Computed values

## Ge<sub>2</sub>Nb<sub>2</sub>SiTi<sub>3</sub>Zr (#38)
MS-B86bl results
remark: doubtful: it includes the strain energy of another functional's geometry
energy of mixing from Zr3Ti3Ge2Si and Nb3Ti3Ge2Si in the P-62m structure: -10.05 meV/atom